First-principles data

amorphous phase of InGaZnO4 (270 K/ps quench), O atom (bonded to 2 In and 1 Ga; to 2 In, 1 Ga and 1 Zn without the defect; 3.06 Å from the defect) at an O vacancy (charge +2; the missing O was bonded to 1 In, 1 Ga and 1 Zn; nearest metals In at 2.6 Å, Zn at 2.7 Å, Zn at 2.8 Å, Ga at 2.9 Å and In at 3.1 Å)
functional: HSE06 on r2SCAN geometries
remark: such values missed their lab check; a learned potential made the glass; includes a lasting rearrangement of the glass
quadrupole coupling C_Q of ¹⁷O: 5.03 MHz